Computed values

At the PET-OMAD-S (machine-learned potential) level, K$_4$ZnBiSb (potassium zinc bismuth antimonide) [#160] shows a volume of 42.4 Å³ per atom.
According to r2SCAN+SOC, W$_3$VSi$_2$C$_6$ [#156] has a volume of 11.7 Å³ per atom.
According to HSE, the sodium scandium bismuth oxide NaSc₂BiO₆ [R3] (at 8 GPa) has a volume of 12.0 Å³ per atom.
According to GGA-PBEsol, Lu$_2$HfIr$_3$Co$_3$In$_3$ [#44] (remark: not the ground state) has a volume of 16.3 Å³ per atom.